Calculated properties

We ran DD-RSH-CAM on a Sn(Mg) center in Zn3MgSe4 (P-43m) (ordered alloy) and found that its PL band width W(300 K) for hole capture by the +1 state is 0.43 eV. We ran HSE06 on Ca on Ga's site in GaAl7N8 (Cm) (an ordered alloy) (remark: a lower state may be missing; not checked against measurements) and found that its PL FWHM (300 K, electron capture, initial charge 0) is 0.61 eV. When a Ge(Se) center in Zn7MgSe8 (F-43m) (ordered alloy, 16e site, 4 Zn neighbours at a mean 2.47 Å) is calculated with HSE06, the PL band width W(300 K) for hole capture by the -1 state is 0.36 eV. When Nb on Zn's site in MgZnO2 (Pmc21) (an ordered alloy) is calculated with HSE06, the PL band width W(300 K) for hole capture by the +2 state is 0.77 eV. We ran DD-RSH-CAM on a C(Cd) center in CdTe and found that its PL FWHM (300 K, electron capture, initial charge +1) is 0.28 eV. We ran HSE06 on Si on S's site in zinc-blende ZnS (F-43m) and found that its PL band width W(300 K) for hole capture by the -1 state is 0.38 eV. When a Ni(Ga) center in AlGaSb2 (P-4m2) (ordered alloy) is calculated with HSE06 (remark: may be too deep; a charge may not be stable; this method missed its lab check on levels), the PL band width W(300 K) for hole capture by the -2 state is 0.17 eV. When Re on Sr's site in cubic SrTiO3 (Pm-3m) is calculated with DD-RSH-CAM (remark: an unsure finite-size correction), the PL FWHM (300 K, electron capture, initial charge +5) is 0.77 eV. When a Zr(Zn) center in ZnMgSe2 (P-4m2) (ordered alloy) is calculated with DD-RSH-CAM, the PL band width W(300 K) for hole capture by the +1 state is 0.36 eV. When Re on Ta's site in Ta3N5 (Cmcm) (on the 8f site with 6 N neighbours at a mean 2.09 Å) is calculated with DD-RSH-CAM, the PL band width W(300 K) for hole capture by the +1 state is 0.51 eV. We ran DD-RSH-CAM on Li on Al's site in MgAl2O4 spinel (Fd-3m) and found that its PL FWHM (300 K, electron capture, initial charge -1) is 0.87 eV. When a Na(Be) center in α-BeO is calculated with HSE06 (remark: a lower state may be missing; not checked against measurements), the PL FWHM (300 K, electron capture, initial charge 0) is 0.90 eV. We ran HSE06 on a Pt(i) center in tetragonal TiBaO3 (P4mm) (remark: the perfect host is probably unstable at 0 K; a lower state may be missing; this method missed its lab check on levels) and found that its PL FWHM (300 K, electron capture, initial charge +3) is 0.70 eV. When an Au(Al) center in Al3GaP4 (P-43m) (ordered alloy) is calculated with HSE06, the PL FWHM (300 K, electron capture, initial charge 0) is 0.24 eV. We ran HSE06 on a P(Ga) center in AlGa7As8 (F-43m) (ordered alloy, Wyckoff position 4a, coordinated by 4 As at an average distance of 2.46 Å) and found that its PL FWHM (300 K, electron capture, initial charge +2) is 0.23 eV. We ran HSE06 on a Ca(Al) center in AlGa3P4 (P-43m) (ordered alloy) (remark: not converged with the cell's size; not checked against measurements) and found that its PL FWHM (300 K, electron capture, initial charge 0) is 0.28 eV. When a K(Y) center in Al3YN4 (Cm) (ordered alloy) is calculated with DD-RSH-CAM, the PL FWHM (300 K, electron capture, initial charge 0) is 0.60 eV. We ran DD-RSH-CAM on a Hf(Zn) center in Zn4SeS3 (P-43m) (ordered alloy) and found that its PL band width W(300 K) for hole capture by the +1 state is 0.35 eV. We ran DD-RSH-CAM on an Ir(Mg) center in CdMg3Te4 (P-43m) (ordered alloy) and found that its PL band width W(300 K) for hole capture by the -1 state is 0.32 eV. When Ta on Ge's site in Ge4SeS3 (P-1) (an ordered alloy, on the 2i site with 3 S neighbours at a mean 2.44 Å) is calculated with DD-RSH-CAM, the PL FWHM (300 K, electron capture, initial charge +1) is 0.25 eV. We ran DD-RSH-CAM on Co on Y's site in YAG (Y3Al5O12) (Ia-3d) (remark: this method missed its lab check on levels) and found that its PL FWHM (300 K, electron capture, initial charge 0) is 0.77 eV. When a vanadium substitutional on Ga in corundum-type Ga2O3 is calculated with HSE06 (remark: this method missed its lab check on levels), the PL band width W(300 K) for hole capture by the 0 state is 0.70 eV. When interstitial Mn in BN (F-43m) is calculated with DD-RSH-CAM (remark: a lower state may be missing; this method missed its lab check on levels), the PL FWHM (300 K, electron capture, initial charge +2) is 0.70 eV. We ran DD-RSH-CAM on an Ag(Si) center in zircon-type HfSiO4 and found that its PL FWHM (300 K, electron capture, initial charge -1) is 0.72 eV. We ran HSE06 on a Cr(Y) center in rhombohedral YOF (R-3m) (remark: this method missed its lab check on levels) and found that its PL band width W(300 K) for hole capture by the -1 state is 0.86 eV. We ran HSE06 on a W(i) center in AlInP2 (P-4m2) (remark: a lower state may be missing; this method missed its lab check on levels) and found that its PL band width W(300 K) for hole capture by the 0 state is 0.24 eV. When a Ni(i) center in zincblende CdS is calculated with DD-RSH-CAM (remark: a lower state may be missing; this method missed its lab check on levels), the PL band width W(300 K) for hole capture by the +1 state is 0.42 eV. We ran DD-RSH-CAM on a Co(Hf) center in ZrHfO4 (P-1) (ordered alloy) (remark: this method missed its lab check on levels) and found that its PL FWHM (300 K, electron capture, initial charge -1) is 0.74 eV.